{"formula": "hexagonal MoHfN2", "sg": "P-6m2, hexagonal", "case": "(11-20) surface, film thickness 7.2 Å", "xc": "LDA", "remark": "doubtful", "DOS near EF (about ±0.2 eV) [states/eV per atom]": 0.338}
{"formula": "monoclinic Ga2NAs", "sg": "C2/m, monoclinic", "xc": "PBEsol", "DOS near EF (about ±0.2 eV) [states/eV per atom]": 0.124}
{"formula": "trigonal ordered Si0.5Sn0.5", "sg": "P3m1, trigonal", "xc": "LDA", "DOS near EF (about ±0.2 eV) [states/eV per atom]": 0.162}
{"formula": "orthorhombic NbTaHfC3", "sg": "Imm2, orthorhombic", "case": "(010) surface, film thickness 9.0 Å", "xc": "PBE", "DOS near EF (about ±0.2 eV) [states/eV per atom]": 0.220}
{"formula": "orthorhombic BiInBa2", "sg": "Amm2, orthorhombic", "xc": "PBE", "DOS near EF (about ±0.2 eV) [states/eV per atom]": 0.641, "mean Fermi speed [10⁵ m/s]": 3.075}
{"formula": "YCuAsP", "sg": "P4/nmm", "case": "(100) surface, 3.8 Å film", "xc": "r²SCAN", "DOS near EF (about ±0.2 eV) [states/eV per atom]": 0.310}
{"formula": "tetragonal SnCuO2", "sg": "P4mm, tetragonal", "case": "two-dimensional (2D) nanosheet, 3-layer-thick film", "xc": "PBE+D3(BJ)", "DOS near EF (about ±0.2 eV) [states/eV per atom]": 0.339}
{"formula": "monoclinic WNbSi4", "sg": "P21/m, monoclinic", "case": "(010) surface, film thickness 6.9 Å", "xc": "PBEsol", "DOS near EF (about ±0.2 eV) [states/eV per atom]": 0.671}
{"formula": "cubic AlRu2Mo", "sg": "Fm-3m, cubic", "xc": "PBE", "DOS near EF (about ±0.2 eV) [states/eV per atom]": 0.898, "mean Fermi speed [10⁵ m/s]": 2.521}
{"formula": "C11b CuHf2", "case": "(100) surface, film thickness 7.8 Å", "xc": "PBE", "DOS near EF (about ±0.2 eV) [states/eV per atom]": 1.001}
{"formula": "TiMoGeSi3", "sg": "C2", "xc": "PBE", "DOS near EF (about ±0.2 eV) [states/eV per atom]": 0.410}
{"formula": "orthorhombic CuS", "sg": "Cmcm, orthorhombic", "case": "(001) surface, film thickness 21.1 Å", "xc": "PBEsol", "DOS near EF (about ±0.2 eV) [states/eV per atom]": 0.223}
{"formula": "rock-salt HfC", "sg": "Fm-3m", "case": "(110) surface, 11.5 Å film", "xc": "PW91", "DOS near EF (about ±0.2 eV) [states/eV per atom]": 0.356}
{"formula": "rhombohedral Zr3CN", "sg": "R-3, rhombohedral", "xc": "PBEsol", "DOS near EF (about ±0.2 eV) [states/eV per atom]": 0.725}
{"formula": "orthorhombic WTa2", "sg": "Fmmm, orthorhombic", "case": "(100) surface, film thickness 6.4 Å", "xc": "LDA", "DOS near EF (about ±0.2 eV) [states/eV per atom]": 1.482}
{"formula": "monoclinic Nb2Ta2CN3", "sg": "C2/m, monoclinic", "case": "(010) surface, film thickness 7.5 Å", "xc": "r²SCAN", "DOS near EF (about ±0.2 eV) [states/eV per atom]": 0.552}
{"formula": "WIrO4", "sg": "Cmmm", "case": "(100) surface, 13.2 Å film", "xc": "PBE", "DOS near EF (about ±0.2 eV) [states/eV per atom]": 0.502}
{"formula": "tetragonal NbZrCN", "sg": "P4/mmm, tetragonal", "case": "(110) surface, film thickness 6.9 Å", "xc": "rSCAN", "DOS near EF (about ±0.2 eV) [states/eV per atom]": 0.388}
{"formula": "NbN", "case": "(10-10)-oriented film, approximately 10 Å thick, with Ta on the outermost Nb sites", "xc": "PBEsol", "DOS near EF (about ±0.2 eV) [states/eV per atom]": 0.467}
{"formula": "hexagonal BiMn2As", "sg": "P-6m2, hexagonal", "case": "(11-20) surface, film thickness 7.6 Å", "xc": "PBEsol", "DOS near EF (about ±0.2 eV) [states/eV per atom]": 0.556, "spin polarization near the Fermi level [%]": 0.59, "highest spin moment of any atom [μ_B]": 3.164}
{"formula": "tetragonal SnAuCu", "sg": "I4/mmm, tetragonal", "case": "(001) surface, film thickness 6.4 Å", "xc": "r²SCAN", "remark": "doubtful", "DOS near EF (about ±0.2 eV) [states/eV per atom]": 0.337}
{"formula": "C40 NbSi2", "sg": "P6222", "case": "(0001) surface, 4.4 Å film", "xc": "PBEsol", "DOS near EF (about ±0.2 eV) [states/eV per atom]": 0.769}
{"formula": "hexagonal TiSSe", "sg": "P63mc, hexagonal", "xc": "PBE+D3(BJ)", "DOS near EF (about ±0.2 eV) [states/eV per atom]": 0.259}
{"formula": "TiMo", "sg": "Cmmm", "xc": "PBE", "DOS near EF (about ±0.2 eV) [states/eV per atom]": 1.146, "mean Fermi speed [10⁵ m/s]": 4.618}